Simulation summary

[DFT (PBEsol)] perovskite-type SrTiO3/SrZrO3 superlattice with (001) interfaces, 1:3 layering, zero stress, Pc, pc axes labelled a ≤ b (remark: not checked against measurements; omits the quantum motion that keeps real SrTiO3 non-polar): mean polar displacement of Ti along a = 0.156 Å, mean polar displacement of Ti along b = 0.156 Å, mean polar displacement of Ti along c = 0.004 Å
[r²SCAN+rVV10] 8-formula-unit perovskite SrTiO3 cell containing 1 Bi and 1 Na in place of Sr atoms, lowest-energy configuration found, zero stress, space group P1, pseudocubic axes with a ≤ b ≤ c (remark: not checked against measurements; functionals give different space groups; omits the quantum motion that keeps real SrTiO3 non-polar; includes local shifts around the defects): mean polar displacement of Ti along a = 0.057 Å, mean polar displacement of Ti along b = 0.008 Å, mean polar displacement of Ti along c = 0.115 Å
[r²SCAN+rVV10] anatase cell of 16 TiO2 units with 1 In and 1 Ta occupying Ti positions, zero-stress geometry in Pm, lowest-energy atomic arrangement found, directions of the perfect anatase cell, taking a ≤ b (remark: not checked against measurements; functionals disagree on whether it's polar; includes local shifts around the defects): mean polar displacement of Ti along a = 0.004 Å, mean polar displacement of Ti along b = 0.000 Å, mean polar displacement of Ti along c = 0.001 Å, ionic polarization from formal charges = 0.8 μC/cm²